Computed values

Q: What does DD-RSH-CAM give for Sc on Y's site in YAG (Y3Al5O12) (Ia-3d)?
A: The distance from the Sc atom to its nearest neighbour, O (charge +2) is 2.16 Å, the displacement of the Sc atom from the lattice site (charge +2) is 0.27 Å, the distance from the Sc atom to its nearest neighbour, O (charge -1) is 2.30 Å and the displacement of the Sc atom from the lattice site (charge -1) is 0.00 Å.

Task: estimate the DFT-HSE06 result for Sc on Nb's site in ferroelectric LiNbO3 (R3c) (remark: this charge state isn't settled).
Answer: distance from the Sc atom to its nearest neighbour, O (charge -2) 2.02 Å and displacement of the Sc atom from the lattice site (charge -2) 0.05 Å